DFT results

With harmonic transition-state theory on RPBE//rev-vdW-DF2, we obtain for the dissociation step *Rh(CH<sub>2</sub>CHCH<sub>2</sub>)(CO)<sub>2</sub> → *Rh(CH<sub>2</sub>CHCH<sub>2</sub>)(CO) + *CO on O/Rh(111) with 7.9 O atoms per nm² already on the surface (surface cell area 1.01 nm²) (remark: the saddle has no imaginary mode on a rigid slab; the layer rearranges into a higher form than its reference, and a lower one may exist; the search may have missed a lower arrangement of the layer; may be too fast, as any rise to the separated fragments isn't counted) a log10 γ (reaction probability per gas-phase collision with the surface, no blocking by the layer, 300 °C) of -9.9.